Fr2NbSeCl5 (I4mm) by revM06 => calculated Eg 4.48 eV
CoNi2Cu (P4/mmm), on the lattice of CoPt2Cu by SCAN => calculated Eg 0.00 eV
CsHSe (P21/m) by HSE06 hybrid DFT => calculated Eg 3.69 eV
LaMnFeGe2 (I-4m2) by LAK => calculated Eg 0.00 eV
Na6AgAuO2 (P-6m2) by r²SCAN50 => calculated Eg 3.12 eV
AgNi2Cu3 (P6/mmm) by HSE12s => calculated Eg 0.00 eV
CuAu-ordered CuAlSe2 (P-4m2), -1.6% uniaxial strain along [110] by r²SCAN+D3(BJ) => calculated Eg 1.59 eV [lab value: unstrained CuAlSe2 (chalcopyrite, I-42d): band gap = 2.7 eV (298 K)]
MgYZn2Hg (I-4m2) by HSEsol => calculated Eg 0.00 eV
Sc3As2S (Immm), -1% isotropic strain within the (100) plane by r2SCAN meta-GGA => calculated Eg 0.00 eV
Ag4Pt2GaGe (P-6m2), lattice parameters set to Mg4Pt2GaGe values by r²SCAN+SOC => calculated Eg 0.00 eV
TiTaMo2Ge2 (P4mm) by HSE06 hybrid DFT => calculated Eg 0.00 eV
ordered Mg0.5Zn0.5O (P63mc) by r2SCAN meta-GGA => calculated Eg 2.24 eV [lab value: Mg0.5Zn0.5O (alloy): band gap = 4.5 eV (film)]
Fe9AlZn2 (P-3m1) by HSE06 hybrid DFT => calculated Eg 0.00 eV
GeSc2STe3 (R3m) by HISS+SOC => calculated Eg 0.00 eV
Ba2Zn (Amm2) by HISS => calculated Eg 0.00 eV
RbKZnO2 (I4mm) by r²SCAN+D3(BJ) => calculated Eg 2.48 eV
beta-PbO (Pbcm) by DD-RSH-CAM => calculated Eg 3.38 eV [lab value: band gap = 2.8 eV (massicot)]
TaTi2 (Cmmm) by BLYP => calculated Eg 0.00 eV
Y2CN2O2 (P-3m1), lattice parameters set to Lu2CN2O2 values by B3LYP => calculated Eg 5.71 eV
Ba2Se3 (Cmc21) by DD-r²SCANH => calculated Eg 2.46 eV
Mg2Zn2S3Te (P3m1) by PBEsol+U (remark: doubtful: the gap is so narrow that the bands may be crossed or inverted) => calculated Eg 0.13 eV
Ir2AuZn3 (P4/mmm) by HSEsol => calculated Eg 0.00 eV
MgHfO3 (R3c) by evGW0@PBEsol => calculated Eg 7.23 eV
YTeBr (Pmmn), +2% isotropic strain within the (001) plane by GW (G0W0 from HSE06) => calculated Eg 2.79 eV
Sc3RuGa2Al3 (P-62m) by N12 => calculated Eg 0.00 eV
HfZr4S3Se7 (P3m1) by r2SCAN meta-GGA => calculated Eg 0.64 eV
AlAgCu2 (P4mm) by SG4 => calculated Eg 0.00 eV
AgAlSiO4 (I-4) by DFT-LDA => calculated Eg 2.12 eV
CaBi2S3O (Cm) by DD-r²SCANH => calculated Eg 2.09 eV
In2AsAlSb4 (Pm) by DFT (PBEsol) => calculated Eg 0.00 eV
Mg6Tl2N (Fm-3m) by MS0 => calculated Eg 0.00 eV
K2CuIrH6 (P-3m1), +1% (0001) biaxial strain, out-of-plane dimension fixed by HSE06 hybrid DFT => calculated Eg 3.23 eV